Computed values

Compound & Space group & Case & Method & Lowest zone-centre optic mode frequency (negative when imaginary) [cm-1] \\
\hline
GaRhLi₂ & #216 & - & DFT-PBEsol & 179.2 \\
TiS2 & - & sheet & DFT (LDA) & 167.8 \\